Computed values

PBEsol energies in the five-frequency model predicts that Cu dissolved in Rh at 770 °C has an overall activation energy for diffusion of solute atoms of 3.95 eV. PBEsol energies in the five-frequency model predicts that Cd-doped Ag (dilute limit, −1.5 GPa, 750 °C) (remark: positive pressure is hydrostatic tension) has an overall activation energy for diffusion of solute atoms of 1.81 eV. PBEsol energies in the five-frequency model gives Sb-doped Ag (dilute limit, −1.4 GPa, 415 °C) (remark: positive pressure is hydrostatic tension) an overall activation energy for diffusion of solute atoms of 1.71 eV. PBEsol energies in the five-frequency model predicts that Sn-doped Cu (dilute limit, +0.8 GPa, 200 °C) (remark: positive pressure is hydrostatic tension) has an overall activation energy for diffusion of solute atoms of 1.74 eV.